Formula & Space group & System & Method & Remark & Result \\
\hline
TaWB & Cmcm & - & r2SCAN & - & mass density 16.22 g/cm³; energy relative to competing phases 21 meV atom⁻¹; energy of cohesion 7.96 eV per atom; N(E$_{F}$) 0.29 per eV per atom \\
Na$_{2}$HgO$_{2}$ & I4/mmm, No. 139 & point defect v$_{\mathrm{O}}^{0}$ & r2SCAN & - & total magnetic moment change ΔM upon vacancy formation 0.00 μ_B \\
Sc4S3 & Cmmm & - & r²SCAN+rVV10 & - & rigidity modulus 56 GPa; elastic modulus (E) 140 GPa \\
PrB$_{3}$O$_{6}$ & C2/c, No. 15 & - & r2SCAN & 4f moments left out & magnetic moment per atom 0.0 Bohr magnetons per atom \\